Calculated properties

HSE gives K$_5$PdAgO$_2$ in No. 123 (+2% strain along [001], no Poisson relaxation) an average nearest-neighbor distance ⟨d$_{NN}$⟩ of 2.599 Å, a smallest first-neighbour distance of oxygen of 2.078 Å and a d$_{max}$ from O to its first coordination shell of 2.078 Å.